low-density a-InGaZnO4 model with ρ = 4.75 g·cm⁻³, O atom (bonded to 1 In, 1 Ga and 1 Zn; 3.71 Å from the defect) at an O vacancy holding one H (charge -1; as H on metal; the missing O was bonded to 2 In, 1 Ga and 1 Zn; nearest metals Zn at 2.1 Å, Ga at 2.2 Å, In at 2.6 Å, Ga at 3.2 Å and In at 3.2 Å) / DFT (r2SCAN) (remark: not checked against measurements; a learned potential made the glass; it may ionize in a larger cell; metals trap two of the electrons, and in HSE06 such forms are almost never as stable as charge +1; includes a lasting rearrangement of the glass; without the cell's charged background, about 0.2 eV higher per unit of positive charge; with the core hole its sign may differ) / ΔEB(O 1s, initial state) with respect to the pristine-film O average: -0.34 eV / initial-state chemical shift of the O 1s XPS binding energy from the same atom's defect-free value: -0.07 eV